DFT results

Within TASK on r2SCAN geometries, InGaZnO4 (R3m) with Ti on 25% of the In sites (3.1×10²¹ cm⁻³) (crystal with Ga and Zn in separate layers, periodic array of neutral dopants, at the undoped r2SCAN lattice, no spin-orbit coupling) (remark: not checked against measurements; dopant states pin the Fermi level, so the carrier count is an estimate) is found to have a titanium character of the conduction band edge of 13 % and an Ec(minority spin) − Ec(majority spin) of 0.116 eV.
Within rev-vdW-DF2, the elementary step *CH3O → *HCHO + *H over Sc/Si-terminated ScSi(010) (lattice parameters ordered c < a < b) (remark: not checked against measurements) is found to have an energy change of the surface reaction, each species adsorbed on its own of 0.50 eV.
Pca2₁ ZrO2 with 3.12% Sr on cation sites, compensated by vacancies on 1.56% of O sites ((001) film at -3% biaxial strain, one quasi-random Zr31SrO63 cell, uniform polarization reversal with the polar and spacer layers swapping roles) was studied in DFT-LDA (remark: the same calculation in r2SCAN+rVV10 missed its lab check; real films switch at far lower fields), where its intrinsic coercive field from max. dE/dP along the path, forward switching equals 12.1 MV/cm and its theoretical intrinsic coercivity from the steepest slope of the polarization-reversal path, backward equals 8.9 MV/cm.
A H_i center in sinoite (disilicon dinitride oxide) (net spin 1 μB at charge 0 and 0 μB at charge -1) was studied in DD-r2SCAN (remark: one charge is never the lowest (negative U); one vibration describes it poorly; such barriers missed their lab check, and real ones can be far lower), where its classical electron-capture energy barrier from the crossing of the configuration-coordinate curves, initial charge 0 equals 1.42 eV, its Marcus barrier for conduction-band electron capture by the 0 charge state equals 0.18 eV, its classical hole capture barrier at charge -1 from the configuration coordinate diagram equals 1.56 eV and its hole capture barrier from Marcus theory (initial charge state -1) equals 0.32 eV.
Within r2SCAN+rVV10, layered hexagonal (held flat) GaN with Sc on 50% of the cation sites, with the dopants confined to every second basal plane (stress-free, Ga24Sc24N48 cell) is found to have a lattice parameter a of 3.540 angstrom and a unit-cell parameter c of 4.476 angstrom.
Within ωB97X-D3(BJ), gaseous Ru(C4H6)(CO)3⁺ (doublet, cation of: (butadiene)tricarbonylruthenium) is found to have a zero-point energy correction of 3.130 eV.
Within r2SCAN+rVV10, Ni_4 on α-cristobalite SiO2(101) with 4.9 F/nm² (remark: this method missed its lab check; reactions weren't searched for, so a lower one may exist) is found to have a ΔE (surface-bond-breaking vs lowest-energy intact configuration) of 0.07 eV.
Within HSE06 ΔSCF, the mean line of the regular Zn atoms inside the amorphous InGaZn4O7 in a stack of amorphous HfO2 on amorphous InGaZn4O7 (remark: one small model of the interface) is found to have a Zn 2p3/2 photoelectron binding energy Eb (from the a-InGaZn4O7 valence-band top, scale anchored to one experimental line) of 1019.28 eV.